Simulation summary

[HSE06] ReNiPdSe6 (space group #149) (remark: doubtful: it includes the strain energy of another functional's geometry): formation energy = -0.14 eV per atom
[SCAN+rVV10] Pb4Hg2Se2TeS3 (space group #5): calculated smallest direct gap = 0.653 eV
[r²SCAN] Sn6STe5 (space group #164), at 3 GPa: volume = 29.1 Å³ per atom
[r²SCAN] GdIr2Si2 (space group #139), under biaxial strain of -1% in the (001) plane: density of states within about 0.4 eV of the Fermi level = 0.296 states/eV per atom, highest zone-centre vibration of the computed cell = 474.3 cm⁻¹, largest spin moment on one atom = 7.170 μB, energy relative to the unstrained cell = 4.324 meV/atom, mean in-plane stress, positive in tension = -4.205 GPa
[r2SCAN+D3(BJ)-ATM] CsRbO2 (space group #20): hole mass (harmonic mean over directions) = 4.364 m_e, highest zone-centre vibration of the computed cell = 829.0 cm⁻¹, energy of mixing from CsO and RbO in the Cmce structure = 6.704 meV/atom
[GGA-PBEsol] Zr4RuAlN2 (space group #187): elastic constant C33 = 314.5 GPa, elastic constant C44 = 77.09 GPa, Poisson's ratio (Hill average) = 0.271, longitudinal speed of sound in a polycrystal = 6.534 km/s, transverse speed of sound in a polycrystal = 3.660 km/s, elastic Debye temperature = 487.7 K
[r2SCAN+SOC] Ti3Mo5 (space group #5): volume = 15.7 Å³ per atom
[LDA] SrPbTi2O6 (space group #25) (remark: doubtful): electron effective mass = 0.68 electron masses